Computed values

| Compound | Symmetry | Method | Atomisation energy per atom [eV per atom] | measured |
|---|---|---|---|---|
| ordered BaS$_{0.5}$Se$_{0.5}$ | P4/mmm, No. 123 | AFQMC | 4.745 | - |
| gallium(III) antimonide | - | AFQMC | 3.103 | cohesive energy 584 kJ/mol (zincblende, 298 K, atomization enthalpy from thermochemical data) |
| AlTlPAs | Cc, No. 9 | AFQMC | 3.330 | - |
| KIBr$_{2}$ | R-3m, No. 166 | AFQMC | 2.240 | - |
| γ-indium(II) selenide | - | AFQMC | 3.257 | - |
| ordered AlSeCl$_{0.5}$Br$_{0.5}$ | Cm, No. 8 | AFQMC | 3.793 | - |
| ordered Cs$_{0.5}$K$_{0.5}$H | R3m, No. 160 | AFQMC | 1.811 | - |
| CdKCl$_{2}$Br | P4/mmm, No. 123 | AFQMC | 2.806 | - |
| BaHBr$_{2}$ | P2/m, No. 10 | AFQMC | 3.696 | - |
| monoclinic sodium azide | - | AFQMC | 3.944 | - |
| MgNaBN$_{2}$ | I-4m2, No. 119 | AFQMC | 4.476 | - |
| BeCsAs | P-6m2, No. 187 | AFQMC | 2.888 | - |
| CsK2P | Fm-3m | AFQMC | 1.774 | - |
| LiClF2 | C2/m | AFQMC | 2.872 | - |
| ordered LiCaAs$_{0.5}$P$_{0.5}$ | P-4m2, No. 115 | AFQMC | 3.283 | - |
| PbBrI | C2/m, No. 12 | AFQMC | 2.932 | - |
| Mg$_{2}$BaAs$_{2}$ | I4/mmm, No. 139 | AFQMC | 3.277 | - |
| SbNO | Cc, No. 9 | AFQMC | 3.460 | - |
| CdAl2O4 | P-42m | AFQMC | 5.356 | - |
| Li7AgO4 | P-43m | AFQMC | 3.778 | - |
| CaGeSeO$_{6}$ | P312, No. 149 | AFQMC | 4.552 | - |
| AlGaInAs$_{3}$ | Cm, No. 8 | AFQMC | 3.461 | - |
| AlNaRb$_{2}$H$_{6}$ | Fm-3m, No. 225 | AFQMC | 2.389 | - |
| GeO | Pmn21 | AFQMC | 4.553 | - |
| B$_{5}$P$_{2}$AsBi$_{2}$ | C2, No. 5 | AFQMC | 4.373 | - |
| AsSCl | P2$_{1}$/m, No. 11 | AFQMC | 2.840 | - |
| gamma-CuI | F-43m | AFQMC | 2.856 | cohesive energy 123 kcal/mol, or 2.67 eV per atom (four-coordinate structure) |
| chalcopyrite beryllium silicon nitride | - | AFQMC | 5.897 | - |
| Ca$_{2}$PH | P-3m1, No. 164 | AFQMC | 3.071 | - |
| LiSH | Ama2 | AFQMC | 3.243 | - |
| ordered Al$_{2}$Sn$_{0.5}$Si$_{0.5}$Se | I-4, No. 82 | AFQMC | 3.807 | - |
| MgLi$_{2}$H$_{4}$ | I4/mmm, No. 139 | AFQMC | 2.304 | - |